Relaxed structures from a DFT study of Ni at the Σ27 (115)[1-10] symmetric tilt grain boundary in fcc Cu

They can include metastable forms and reference structures, such as a clean host or a free molecule. Learned potentials proposed many of the starting structures, and made any amorphous part.

A periodic cell (Cu215Ni), relaxed in r2SCAN with the first 30 atoms held:
216
Lattice="7.5851 0 0 0 13.1378 0 0 0 24.9664" pbc="T T T"
Cu 0 7.559 0.283
Cu 2.528 7.559 0.283
Cu 5.057 7.559 0.283
Cu 1.264 2.945 0.716
Cu 3.793 2.945 0.716
Cu 6.321 2.945 0.716
Cu 1.264 5.498 1.005
Cu 3.793 5.498 1.005
Cu 6.321 5.498 1.005
Cu 0 10.713 0.956
Cu 2.528 10.713 0.956
Cu 5.057 10.713 0.956
Cu 1.264 12.79 1.396
Cu 3.793 12.79 1.396
Cu 6.321 12.79 1.396
Cu 1.264 6.221 23.57
Cu 3.793 6.221 23.57
Cu 6.321 6.221 23.57
Cu 0 4.144 24.01
Cu 2.528 4.144 24.01
Cu 5.057 4.144 24.01
Cu 1.264 12.067 23.961
Cu 3.793 12.067 23.961
Cu 6.321 12.067 23.961
Cu 1.264 9.514 24.25
Cu 3.793 9.514 24.25
Cu 6.321 9.514 24.25
Cu 0 0.99 24.683
Cu 2.528 0.99 24.683
Cu 5.057 0.99 24.683
Cu 1.262 8.719 2.033
Cu 3.79 8.719 2.034
Cu 6.318 8.719 2.034
Cu 0.003 1.591 2.29
Cu 2.532 1.591 2.289
Cu 5.06 1.591 2.289
Cu 2.526 4.088 2.636
Cu 5.054 4.088 2.636
Cu 7.583 4.088 2.636
Cu 2.522 6.679 3.006
Cu 5.05 6.679 3.009
Cu 7.579 6.679 3.006
Cu 1.263 10.973 3.09
Cu 3.792 10.973 3.09
Cu 6.319 10.973 3.09
Cu 1.266 0.131 3.819
Cu 3.795 0.13 3.82
Cu 6.322 0.13 3.82
Cu 1.262 2.542 4.24
Cu 3.79 2.541 4.239
Cu 6.318 2.541 4.239
Cu 2.523 9.14 4.17
Cu 5.051 9.139 4.172
Cu 7.579 9.14 4.17
Cu 1.256 4.978 4.605
Cu 3.785 4.978 4.606
Cu 6.314 4.978 4.606
Cu 1.252 7.339 5.242
Cu 3.778 7.338 5.243
Cu 6.31 7.338 5.244
Cu 2.525 11.627 5.167
Cu 5.053 11.625 5.169
Cu 7.582 11.627 5.167
Cu 2.523 0.904 5.819
Cu 5.051 0.901 5.819
Cu 7.58 0.904 5.819
Cu 2.519 3.29 6.246
Cu 5.047 3.288 6.246
Cu 7.574 3.29 6.246
Cu 1.255 9.854 6.238
Cu 3.781 9.854 6.241
Cu 6.312 9.854 6.24
Cu 2.512 5.677 6.673
Cu 5.041 5.674 6.671
Cu 7.57 5.677 6.673
Cu 1.257 12.377 7.25
Cu 2.507 8.093 7.331
Cu 5.04 8.088 7.321
Cu 7.573 8.092 7.331
Cu 3.782 12.376 7.251
Cu 6.316 12.377 7.251
Cu 1.251 1.604 7.883
Cu 3.78 1.603 7.883
Cu 6.307 1.603 7.883
Cu 1.246 4.044 8.251
Cu 3.774 4.04 8.252
Cu 6.303 4.04 8.252
Cu 2.507 10.562 8.309
Cu 5.043 10.571 8.305
Cu 7.577 10.561 8.308
Cu 1.243 6.46 8.675
Cu 3.771 6.451 8.669
Cu 6.299 6.451 8.669
Ni 1.244 8.745 9.39
Cu 3.765 8.747 9.392
Cu 6.309 8.746 9.392
Cu 2.516 13.043 9.475
Cu 5.043 13.04 9.473
Cu 7.572 13.042 9.475
Cu 2.51 2.496 9.851
Cu 5.038 2.493 9.852
Cu 7.567 2.496 9.851
Cu 2.502 4.996 10.201
Cu 5.032 4.994 10.201
Cu 7.562 4.995 10.201
Cu 1.246 11 10.433
Cu 3.776 11.006 10.437
Cu 6.303 11.006 10.436
Cu 1.243 6.946 11.08
Cu 3.77 6.939 11.088
Cu 6.301 6.939 11.089
Cu 1.248 1.071 11.472
Cu 3.776 1.072 11.473
Cu 6.305 1.072 11.473
Cu 2.5 9.023 11.506
Cu 5.035 9.017 11.518
Cu 7.57 9.022 11.508
Cu 1.239 3.63 11.769
Cu 3.766 3.633 11.769
Cu 6.296 3.633 11.768
Cu 2.509 12.148 12.197
Cu 5.039 12.146 12.199
Cu 7.568 12.148 12.197
Cu 2.507 5.592 12.761
Cu 5.038 5.594 12.761
Cu 7.569 5.592 12.761
Cu 1.24 10.195 13.202
Cu 3.767 10.193 13.202
Cu 6.298 10.193 13.202
Cu 2.504 2.43 13.438
Cu 5.032 2.433 13.436
Cu 7.561 2.43 13.438
Cu 1.249 7.649 13.484
Cu 3.777 7.65 13.488
Cu 6.306 7.65 13.488
Cu 1.244 0.354 13.874
Cu 3.773 0.354 13.874
Cu 6.299 0.354 13.874
Cu 1.246 4.429 14.514
Cu 3.775 4.43 14.512
Cu 6.303 4.43 14.512
Cu 2.502 11.554 14.769
Cu 5.03 11.553 14.771
Cu 7.559 11.555 14.769
Cu 2.511 9.057 15.119
Cu 5.04 9.058 15.122
Cu 7.569 9.057 15.118
Cu 2.517 6.47 15.485
Cu 5.045 6.47 15.487
Cu 7.574 6.47 15.485
Cu 1.242 2.172 15.569
Cu 3.77 2.173 15.569
Cu 6.299 2.173 15.569
Cu 1.236 13.016 16.298
Cu 3.764 13.016 16.298
Cu 6.294 13.016 16.298
Cu 2.514 4.005 16.652
Cu 5.042 4.005 16.652
Cu 7.57 4.005 16.652
Cu 1.246 10.606 16.719
Cu 3.773 10.606 16.719
Cu 6.303 10.606 16.719
Cu 1.254 8.171 17.087
Cu 3.782 8.17 17.087
Cu 6.312 8.17 17.086
Cu 2.508 1.519 17.648
Cu 5.037 1.518 17.647
Cu 7.565 1.519 17.648
Cu 1.258 5.811 17.717
Cu 3.786 5.81 17.717
Cu 6.315 5.81 17.717
Cu 2.509 12.243 18.298
Cu 5.038 12.242 18.296
Cu 7.566 12.243 18.298
Cu 1.253 3.29 18.721
Cu 3.782 3.289 18.721
Cu 6.31 3.289 18.721
Cu 2.518 9.857 18.725
Cu 5.047 9.857 18.724
Cu 7.575 9.857 18.725
Cu 5.055 7.471 19.149
Cu 2.526 7.471 19.15
Cu 7.584 7.471 19.15
Cu 1.249 0.766 19.73
Cu 3.778 0.765 19.729
Cu 6.306 0.765 19.729
Cu 2.527 5.058 19.799
Cu 5.055 5.057 19.799
Cu 7.583 5.058 19.799
Cu 1.254 11.544 20.363
Cu 3.783 11.544 20.362
Cu 6.311 11.543 20.362
Cu 1.262 9.108 20.729
Cu 3.791 9.108 20.728
Cu 6.319 9.108 20.728
Cu 2.522 2.573 20.79
Cu 5.05 2.573 20.79
Cu 7.578 2.573 20.79
Cu 1.271 6.698 21.148
Cu 3.799 6.698 21.148
Cu 6.327 6.698 21.148
Cu 1.263 4.403 21.877
Cu 3.792 4.403 21.877
Cu 6.32 4.403 21.877
Cu 2.521 0.106 21.961
Cu 5.049 0.106 21.961
Cu 7.577 0.106 21.961
Cu 2.525 10.655 22.331
Cu 5.054 10.655 22.331
Cu 7.582 10.655 22.331
Cu 0.004 8.159 22.677
Cu 2.533 8.159 22.677
Cu 5.061 8.159 22.677
Cu 1.262 2.147 22.929
Cu 3.79 2.147 22.929
Cu 6.318 2.147 22.929

A periodic cell (Cu215Ni), relaxed in r2SCAN with the first 30 atoms held:
216
Lattice="7.5851 0 0 0 13.1378 0 0 0 24.9664" pbc="T T T"
Cu 0 7.559 0.283
Cu 2.528 7.559 0.283
Cu 5.057 7.559 0.283
Cu 1.264 2.945 0.716
Cu 3.793 2.945 0.716
Cu 6.321 2.945 0.716
Cu 1.264 5.498 1.005
Cu 3.793 5.498 1.005
Cu 6.321 5.498 1.005
Cu 0 10.713 0.956
Cu 2.528 10.713 0.956
Cu 5.057 10.713 0.956
Cu 1.264 12.79 1.396
Cu 3.793 12.79 1.396
Cu 6.321 12.79 1.396
Cu 1.264 6.221 23.57
Cu 3.793 6.221 23.57
Cu 6.321 6.221 23.57
Cu 0 4.144 24.01
Cu 2.528 4.144 24.01
Cu 5.057 4.144 24.01
Cu 1.264 12.067 23.961
Cu 3.793 12.067 23.961
Cu 6.321 12.067 23.961
Cu 1.264 9.514 24.25
Cu 3.793 9.514 24.25
Cu 6.321 9.514 24.25
Cu 0 0.99 24.683
Cu 2.528 0.99 24.683
Cu 5.057 0.99 24.683
Cu 1.262 8.718 2.037
Cu 3.79 8.718 2.037
Cu 6.318 8.718 2.037
Cu 0.003 1.59 2.289
Cu 2.531 1.591 2.289
Cu 5.06 1.591 2.289
Cu 2.526 4.088 2.635
Cu 5.055 4.088 2.635
Cu 7.583 4.087 2.635
Cu 2.522 6.678 3.006
Cu 5.051 6.678 3.006
Cu 7.579 6.679 3.008
Cu 1.263 10.972 3.09
Cu 3.791 10.972 3.09
Cu 6.319 10.972 3.09
Cu 1.266 0.13 3.819
Cu 3.795 0.13 3.819
Cu 6.323 0.13 3.82
Cu 1.262 2.541 4.239
Cu 3.79 2.541 4.238
Cu 6.318 2.54 4.239
Cu 2.522 9.142 4.178
Cu 5.051 9.142 4.178
Cu 7.579 9.143 4.178
Cu 1.256 4.976 4.604
Cu 3.785 4.976 4.605
Cu 6.313 4.976 4.604
Cu 1.251 7.336 5.241
Cu 3.78 7.335 5.239
Cu 6.308 7.336 5.241
Cu 2.525 11.626 5.167
Cu 5.053 11.626 5.167
Cu 7.582 11.626 5.167
Cu 2.524 0.902 5.819
Cu 5.052 0.902 5.819
Cu 7.581 0.903 5.818
Cu 2.518 3.287 6.245
Cu 5.046 3.287 6.245
Cu 7.574 3.288 6.245
Cu 3.782 9.859 6.249
Cu 1.254 9.86 6.25
Cu 6.311 9.86 6.25
Cu 2.511 5.672 6.671
Cu 5.041 5.672 6.671
Cu 7.569 5.673 6.671
Cu 1.257 12.378 7.249
Cu 6.315 12.378 7.25
Cu 2.512 8.088 7.321
Cu 5.038 8.088 7.321
Cu 7.568 8.087 7.322
Cu 3.786 12.377 7.25
Cu 1.251 1.598 7.885
Cu 3.78 1.598 7.887
Cu 6.309 1.598 7.885
Cu 1.245 4.034 8.252
Cu 3.774 4.035 8.252
Cu 6.302 4.034 8.252
Cu 2.514 10.576 8.322
Cu 5.044 10.576 8.322
Cu 7.572 10.577 8.323
Cu 1.241 6.446 8.669
Cu 3.769 6.447 8.668
Cu 6.297 6.447 8.669
Cu 1.246 8.744 9.399
Cu 3.773 8.743 9.4
Cu 6.301 8.744 9.399
Cu 2.517 13.033 9.479
Cu 5.045 13.033 9.478
Cu 7.574 13.03 9.495
Cu 2.509 2.486 9.856
Cu 5.039 2.486 9.855
Cu 7.567 2.484 9.855
Cu 2.503 4.986 10.199
Cu 5.031 4.986 10.199
Cu 7.56 4.985 10.199
Cu 1.242 11.003 10.467
Cu 3.777 10.997 10.46
Cu 6.313 11.003 10.466
Cu 1.244 6.926 11.09
Cu 3.773 6.926 11.09
Cu 6.302 6.926 11.09
Cu 1.239 1.059 11.477
Cu 3.777 1.071 11.477
Cu 6.313 1.059 11.476
Cu 2.507 9.003 11.533
Cu 5.037 9.003 11.533
Cu 7.565 9.002 11.531
Cu 1.24 3.628 11.768
Cu 3.767 3.627 11.77
Cu 6.295 3.628 11.768
Ni 7.568 12.148 12.215
Cu 2.502 12.157 12.206
Cu 5.048 12.157 12.205
Cu 2.511 5.587 12.768
Cu 5.039 5.587 12.768
Cu 7.568 5.586 12.768
Cu 1.237 10.211 13.195
Cu 3.769 10.205 13.2
Cu 6.302 10.211 13.194
Cu 2.503 2.434 13.441
Cu 5.033 2.434 13.441
Cu 7.561 2.441 13.445
Cu 1.252 7.648 13.491
Cu 6.308 7.648 13.49
Cu 3.78 7.65 13.49
Cu 1.237 0.358 13.87
Cu 3.772 0.358 13.877
Cu 6.306 0.358 13.87
Cu 1.248 4.432 14.522
Cu 3.775 4.432 14.522
Cu 6.303 4.432 14.523
Cu 2.502 11.559 14.77
Cu 5.031 11.559 14.77
Cu 7.558 11.563 14.758
Cu 2.513 9.063 15.115
Cu 5.044 9.063 15.115
Cu 7.571 9.066 15.114
Cu 2.519 6.473 15.489
Cu 5.046 6.473 15.488
Cu 7.575 6.474 15.487
Cu 1.243 2.175 15.573
Cu 3.77 2.173 15.57
Cu 6.297 2.174 15.573
Cu 1.235 13.018 16.297
Cu 3.765 13.018 16.299
Cu 6.294 13.018 16.297
Cu 2.515 4.005 16.659
Cu 5.04 4.005 16.659
Cu 7.57 4.004 16.659
Cu 1.245 10.61 16.716
Cu 3.776 10.608 16.715
Cu 6.306 10.61 16.717
Cu 1.256 8.175 17.084
Cu 3.785 8.173 17.084
Cu 6.313 8.175 17.084
Cu 2.508 1.518 17.649
Cu 5.036 1.519 17.649
Cu 7.565 1.52 17.65
Cu 1.258 5.814 17.716
Cu 3.787 5.814 17.719
Cu 6.315 5.814 17.716
Cu 2.509 12.243 18.296
Cu 5.038 12.243 18.297
Cu 7.566 12.245 18.296
Cu 1.253 3.288 18.726
Cu 3.781 3.288 18.725
Cu 6.309 3.288 18.725
Cu 2.519 9.858 18.721
Cu 5.048 9.858 18.721
Cu 7.576 9.859 18.724
Cu 2.527 7.474 19.149
Cu 5.056 7.474 19.149
Cu 7.584 7.474 19.148
Cu 1.249 0.765 19.731
Cu 3.777 0.765 19.73
Cu 6.306 0.766 19.731
Cu 2.527 5.059 19.798
Cu 5.055 5.059 19.798
Cu 7.583 5.06 19.797
Cu 1.254 11.544 20.361
Cu 3.783 11.543 20.361
Cu 6.311 11.544 20.361
Cu 1.263 9.109 20.728
Cu 3.791 9.109 20.727
Cu 6.319 9.109 20.728
Cu 2.522 2.572 20.793
Cu 5.049 2.572 20.793
Cu 7.578 2.573 20.792
Cu 1.271 6.699 21.147
Cu 3.799 6.699 21.147
Cu 6.328 6.699 21.147
Cu 1.263 4.404 21.877
Cu 3.792 4.404 21.877
Cu 6.32 4.404 21.877
Cu 2.521 0.106 21.962
Cu 5.049 0.106 21.962
Cu 7.577 0.106 21.962
Cu 2.525 10.655 22.33
Cu 5.054 10.655 22.33
Cu 7.582 10.655 22.33
Cu 0.005 8.16 22.676
Cu 2.533 8.16 22.677
Cu 5.061 8.16 22.677
Cu 1.261 2.147 22.93
Cu 3.79 2.147 22.931
Cu 6.318 2.147 22.93

A periodic cell (Cu215Ni), relaxed in r2SCAN with the first 30 atoms held:
216
Lattice="7.5851 0 0 0 13.1378 0 0 0 24.9664" pbc="T T T"
Cu 0 7.559 0.283
Cu 2.528 7.559 0.283
Cu 5.057 7.559 0.283
Cu 1.264 2.945 0.716
Cu 3.793 2.945 0.716
Cu 6.321 2.945 0.716
Cu 1.264 5.498 1.005
Cu 3.793 5.498 1.005
Cu 6.321 5.498 1.005
Cu 0 10.713 0.956
Cu 2.528 10.713 0.956
Cu 5.057 10.713 0.956
Cu 1.264 12.79 1.396
Cu 3.793 12.79 1.396
Cu 6.321 12.79 1.396
Cu 1.264 6.221 23.57
Cu 3.793 6.221 23.57
Cu 6.321 6.221 23.57
Cu 0 4.144 24.01
Cu 2.528 4.144 24.01
Cu 5.057 4.144 24.01
Cu 1.264 12.067 23.961
Cu 3.793 12.067 23.961
Cu 6.321 12.067 23.961
Cu 1.264 9.514 24.25
Cu 3.793 9.514 24.25
Cu 6.321 9.514 24.25
Cu 0 0.99 24.683
Cu 2.528 0.99 24.683
Cu 5.057 0.99 24.683
Cu 1.262 8.72 2.033
Cu 3.79 8.72 2.031
Cu 6.318 8.72 2.032
Cu 0.003 1.591 2.289
Cu 2.532 1.591 2.289
Cu 5.06 1.591 2.29
Cu 2.526 4.088 2.635
Cu 5.054 4.088 2.635
Cu 7.583 4.088 2.635
Cu 2.522 6.679 3.003
Cu 5.05 6.679 3.004
Cu 7.579 6.68 3.003
Cu 1.262 10.975 3.092
Cu 3.791 10.975 3.092
Cu 6.32 10.975 3.092
Cu 1.266 0.133 3.82
Cu 3.795 0.132 3.821
Cu 6.324 0.133 3.821
Cu 1.262 2.544 4.24
Cu 3.79 2.543 4.24
Cu 6.318 2.543 4.24
Cu 2.523 9.14 4.168
Cu 5.05 9.14 4.168
Cu 7.579 9.14 4.168
Cu 1.256 4.978 4.603
Cu 3.784 4.977 4.605
Cu 6.313 4.978 4.603
Cu 1.251 7.335 5.235
Cu 3.78 7.336 5.236
Cu 6.308 7.336 5.235
Cu 2.523 11.633 5.171
Cu 5.056 11.633 5.172
Cu 7.582 11.633 5.172
Cu 2.523 0.909 5.819
Cu 5.055 0.909 5.819
Cu 7.582 0.91 5.818
Cu 2.516 3.292 6.248
Cu 5.047 3.292 6.249
Cu 7.574 3.294 6.246
Cu 1.254 9.856 6.233
Cu 3.782 9.857 6.233
Cu 6.311 9.856 6.233
Cu 2.512 5.677 6.672
Cu 5.04 5.676 6.672
Cu 7.569 5.677 6.671
Cu 3.786 12.388 7.245
Cu 2.511 8.09 7.315
Cu 5.04 8.09 7.315
Cu 7.568 8.092 7.316
Cu 1.253 12.392 7.258
Cu 6.319 12.391 7.258
Cu 1.247 1.604 7.89
Cu 3.78 1.611 7.882
Cu 6.314 1.603 7.891
Cu 1.246 4.042 8.255
Cu 3.774 4.043 8.256
Cu 6.303 4.041 8.256
Cu 2.516 10.577 8.294
Cu 5.043 10.577 8.293
Cu 7.572 10.584 8.297
Cu 1.241 6.455 8.67
Cu 3.769 6.454 8.67
Cu 6.298 6.454 8.67
Cu 1.245 8.757 9.388
Cu 3.774 8.755 9.387
Cu 6.302 8.757 9.387
Ni 7.574 13.049 9.456
Cu 2.507 13.051 9.461
Cu 5.054 13.05 9.46
Cu 2.511 2.495 9.855
Cu 5.038 2.495 9.855
Cu 7.567 2.483 9.853
Cu 2.502 4.998 10.205
Cu 5.032 4.998 10.205
Cu 7.56 4.994 10.203
Cu 1.243 11.035 10.416
Cu 3.777 11.021 10.422
Cu 6.311 11.036 10.414
Cu 1.244 6.949 11.088
Cu 3.773 6.948 11.088
Cu 6.303 6.949 11.088
Cu 6.31 1.046 11.45
Cu 1.24 1.047 11.45
Cu 3.775 1.062 11.468
Cu 2.506 9.037 11.513
Cu 5.037 9.037 11.513
Cu 7.564 9.039 11.513
Cu 1.239 3.627 11.767
Cu 3.768 3.631 11.769
Cu 6.296 3.627 11.767
Cu 2.511 12.135 12.2
Cu 5.039 12.134 12.199
Cu 7.567 12.136 12.196
Cu 2.51 5.595 12.759
Cu 5.039 5.595 12.76
Cu 7.567 5.593 12.759
Cu 1.241 10.191 13.215
Cu 3.769 10.193 13.212
Cu 6.298 10.19 13.215
Cu 2.503 2.418 13.427
Cu 5.034 2.418 13.427
Cu 7.561 2.42 13.43
Cu 6.308 7.65 13.489
Cu 1.25 7.65 13.488
Cu 3.779 7.652 13.487
Cu 1.245 0.346 13.868
Cu 3.773 0.346 13.87
Cu 6.301 0.347 13.868
Cu 1.247 4.423 14.505
Cu 3.775 4.422 14.504
Cu 6.304 4.423 14.506
Cu 2.502 11.553 14.776
Cu 5.032 11.553 14.775
Cu 7.559 11.553 14.774
Cu 2.514 9.054 15.125
Cu 5.041 9.054 15.125
Cu 7.57 9.053 15.126
Cu 2.518 6.464 15.483
Cu 5.046 6.464 15.483
Cu 7.575 6.463 15.485
Cu 1.242 2.168 15.562
Cu 3.77 2.169 15.562
Cu 6.299 2.168 15.562
Cu 1.236 13.015 16.298
Cu 3.765 13.016 16.298
Cu 6.293 13.015 16.298
Cu 2.513 4.002 16.646
Cu 5.042 4.002 16.646
Cu 7.571 4.002 16.647
Cu 1.246 10.604 16.722
Cu 3.775 10.604 16.722
Cu 6.304 10.604 16.722
Cu 1.256 8.166 17.089
Cu 3.784 8.166 17.089
Cu 6.312 8.166 17.089
Cu 2.508 1.519 17.644
Cu 5.037 1.519 17.644
Cu 7.565 1.519 17.645
Cu 1.258 5.806 17.718
Cu 3.787 5.806 17.716
Cu 6.315 5.806 17.717
Cu 2.51 12.242 18.297
Cu 5.038 12.242 18.297
Cu 7.566 12.242 18.297
Cu 1.253 3.289 18.719
Cu 3.781 3.289 18.718
Cu 6.31 3.289 18.719
Cu 2.519 9.855 18.725
Cu 5.047 9.855 18.725
Cu 7.576 9.855 18.726
Cu 2.527 7.468 19.151
Cu 5.055 7.468 19.151
Cu 7.584 7.469 19.151
Cu 1.249 0.765 19.727
Cu 3.778 0.765 19.727
Cu 6.306 0.765 19.727
Cu 2.527 5.055 19.799
Cu 5.055 5.055 19.8
Cu 7.583 5.056 19.8
Cu 1.254 11.543 20.361
Cu 3.783 11.543 20.361
Cu 6.311 11.543 20.361
Cu 1.263 9.107 20.729
Cu 3.791 9.107 20.729
Cu 6.319 9.107 20.729
Cu 2.522 2.572 20.788
Cu 5.05 2.572 20.788
Cu 7.578 2.572 20.789
Cu 1.271 6.697 21.148
Cu 3.799 6.696 21.149
Cu 6.327 6.696 21.148
Cu 1.263 4.402 21.878
Cu 3.791 4.402 21.878
Cu 6.32 4.402 21.878
Cu 2.521 0.105 21.959
Cu 5.049 0.105 21.96
Cu 7.578 0.105 21.959
Cu 2.525 10.655 22.331
Cu 5.054 10.655 22.331
Cu 7.582 10.655 22.33
Cu 0.004 8.159 22.677
Cu 2.533 8.159 22.678
Cu 5.061 8.159 22.677
Cu 1.262 2.145 22.928
Cu 3.79 2.146 22.928
Cu 6.318 2.146 22.928

A periodic cell (Cu215Ni), relaxed in r2SCAN with the first 30 atoms held:
216
Lattice="7.5851 0 0 0 13.1378 0 0 0 24.9664" pbc="T T T"
Cu 0 7.559 0.283
Cu 2.528 7.559 0.283
Cu 5.057 7.559 0.283
Cu 1.264 2.945 0.716
Cu 3.793 2.945 0.716
Cu 6.321 2.945 0.716
Cu 1.264 5.498 1.005
Cu 3.793 5.498 1.005
Cu 6.321 5.498 1.005
Cu 0 10.713 0.956
Cu 2.528 10.713 0.956
Cu 5.057 10.713 0.956
Cu 1.264 12.79 1.396
Cu 3.793 12.79 1.396
Cu 6.321 12.79 1.396
Cu 1.264 6.221 23.57
Cu 3.793 6.221 23.57
Cu 6.321 6.221 23.57
Cu 0 4.144 24.01
Cu 2.528 4.144 24.01
Cu 5.057 4.144 24.01
Cu 1.264 12.067 23.961
Cu 3.793 12.067 23.961
Cu 6.321 12.067 23.961
Cu 1.264 9.514 24.25
Cu 3.793 9.514 24.25
Cu 6.321 9.514 24.25
Cu 0 0.99 24.683
Cu 2.528 0.99 24.683
Cu 5.057 0.99 24.683
Cu 1.262 8.718 2.035
Cu 3.79 8.718 2.035
Cu 6.318 8.718 2.036
Cu 0.003 1.59 2.29
Cu 2.532 1.59 2.29
Cu 5.06 1.59 2.289
Cu 2.526 4.087 2.635
Cu 5.055 4.087 2.635
Cu 7.583 4.087 2.635
Cu 2.522 6.678 3.007
Cu 5.051 6.679 3.008
Cu 7.579 6.678 3.007
Cu 1.263 10.972 3.09
Cu 3.791 10.972 3.09
Cu 6.319 10.972 3.09
Cu 1.266 0.13 3.821
Cu 3.795 0.129 3.82
Cu 6.322 0.129 3.82
Cu 1.262 2.54 4.24
Cu 3.79 2.54 4.239
Cu 6.319 2.539 4.239
Cu 2.522 9.141 4.174
Cu 5.05 9.141 4.176
Cu 7.578 9.141 4.174
Cu 1.257 4.976 4.603
Cu 3.785 4.976 4.604
Cu 6.313 4.975 4.604
Cu 1.251 7.336 5.239
Cu 3.779 7.336 5.242
Cu 6.308 7.335 5.241
Cu 2.525 11.625 5.167
Cu 5.053 11.624 5.17
Cu 7.581 11.625 5.167
Cu 2.525 0.9 5.821
Cu 5.052 0.901 5.82
Cu 7.58 0.9 5.821
Cu 2.519 3.286 6.246
Cu 5.047 3.286 6.245
Cu 7.575 3.286 6.246
Cu 1.254 9.856 6.245
Cu 3.781 9.855 6.247
Cu 6.311 9.855 6.247
Cu 2.51 5.673 6.67
Cu 5.041 5.672 6.671
Cu 7.571 5.673 6.67
Cu 2.509 8.086 7.324
Cu 5.039 8.087 7.324
Cu 7.569 8.086 7.324
Cu 1.257 12.375 7.251
Cu 3.785 12.373 7.252
Cu 6.313 12.373 7.252
Cu 1.252 1.596 7.888
Cu 3.781 1.595 7.887
Cu 6.308 1.596 7.887
Cu 1.246 4.036 8.251
Cu 3.775 4.034 8.251
Cu 6.303 4.034 8.251
Cu 2.512 10.568 8.317
Cu 5.043 10.569 8.32
Cu 7.572 10.567 8.318
Cu 1.241 6.446 8.677
Cu 3.77 6.445 8.667
Cu 6.297 6.444 8.667
Cu 1.244 8.73 9.407
Cu 3.772 8.738 9.401
Cu 6.302 8.737 9.402
Cu 2.516 13.029 9.485
Cu 5.045 13.033 9.487
Cu 7.573 13.029 9.485
Cu 2.512 2.491 9.852
Cu 5.04 2.493 9.854
Cu 7.567 2.491 9.852
Cu 2.499 4.993 10.2
Cu 5.032 4.988 10.196
Cu 7.565 4.992 10.2
Cu 1.248 10.984 10.457
Cu 3.776 10.986 10.46
Cu 6.305 10.985 10.46
Ni 1.245 6.914 11.084
Cu 3.765 6.921 11.088
Cu 6.311 6.92 11.089
Cu 1.249 1.083 11.479
Cu 3.776 1.081 11.478
Cu 6.307 1.081 11.478
Cu 2.5 8.98 11.536
Cu 5.036 8.988 11.534
Cu 7.573 8.98 11.537
Cu 1.24 3.635 11.771
Cu 3.767 3.637 11.77
Cu 6.298 3.637 11.77
Cu 2.511 12.159 12.199
Cu 5.04 12.162 12.2
Cu 7.569 12.159 12.199
Cu 2.504 5.599 12.757
Cu 5.039 5.592 12.766
Cu 7.575 5.599 12.758
Cu 1.241 10.201 13.196
Cu 3.769 10.203 13.193
Cu 6.299 10.203 13.193
Cu 2.505 2.438 13.442
Cu 5.033 2.442 13.442
Cu 7.562 2.438 13.442
Cu 1.252 7.65 13.476
Cu 3.781 7.647 13.491
Cu 6.307 7.647 13.492
Cu 1.245 0.361 13.878
Cu 3.773 0.362 13.878
Cu 6.302 0.362 13.878
Cu 1.247 4.436 14.515
Cu 3.772 4.438 14.515
Cu 6.307 4.438 14.515
Cu 2.503 11.558 14.768
Cu 5.031 11.559 14.768
Cu 7.559 11.558 14.767
Cu 2.512 9.061 15.115
Cu 5.042 9.064 15.114
Cu 7.571 9.062 15.116
Cu 2.517 6.475 15.489
Cu 5.046 6.474 15.488
Cu 7.575 6.476 15.489
Cu 1.243 2.178 15.572
Cu 3.772 2.178 15.573
Cu 6.298 2.178 15.572
Cu 1.237 13.02 16.299
Cu 3.765 13.019 16.299
Cu 6.294 13.019 16.299
Cu 2.514 4.01 16.654
Cu 5.042 4.009 16.654
Cu 7.571 4.01 16.654
Cu 1.247 10.61 16.718
Cu 3.775 10.609 16.717
Cu 6.303 10.609 16.717
Cu 1.255 8.175 17.085
Cu 3.784 8.174 17.084
Cu 6.312 8.174 17.085
Cu 2.509 1.522 17.649
Cu 7.565 1.521 17.649
Cu 5.037 1.52 17.65
Cu 1.258 5.815 17.717
Cu 3.787 5.814 17.718
Cu 6.315 5.814 17.718
Cu 2.51 12.245 18.297
Cu 5.038 12.245 18.298
Cu 7.566 12.245 18.297
Cu 1.254 3.291 18.722
Cu 3.782 3.291 18.721
Cu 6.311 3.291 18.721
Cu 2.519 9.859 18.723
Cu 5.047 9.86 18.723
Cu 7.576 9.859 18.723
Cu 2.527 7.474 19.149
Cu 5.056 7.474 19.149
Cu 7.584 7.474 19.149
Cu 1.25 0.767 19.729
Cu 3.778 0.766 19.731
Cu 6.307 0.766 19.731
Cu 2.527 5.06 19.798
Cu 5.055 5.059 19.799
Cu 7.584 5.059 19.798
Cu 1.254 11.545 20.362
Cu 3.783 11.544 20.362
Cu 6.311 11.544 20.362
Cu 1.262 9.11 20.728
Cu 3.79 9.109 20.728
Cu 6.319 9.109 20.728
Cu 2.522 2.574 20.79
Cu 5.051 2.574 20.789
Cu 7.579 2.574 20.79
Cu 1.271 6.699 21.147
Cu 3.799 6.699 21.147
Cu 6.328 6.699 21.147
Cu 1.264 4.404 21.877
Cu 3.792 4.404 21.877
Cu 6.321 4.404 21.877
Cu 2.52 0.106 21.961
Cu 5.049 0.106 21.961
Cu 7.578 0.106 21.961
Cu 2.526 10.656 22.331
Cu 5.054 10.655 22.331
Cu 7.582 10.656 22.331
Cu 0.005 8.16 22.677
Cu 2.533 8.16 22.677
Cu 5.061 8.16 22.677
Cu 1.262 2.147 22.929
Cu 3.79 2.147 22.928
Cu 6.318 2.147 22.928
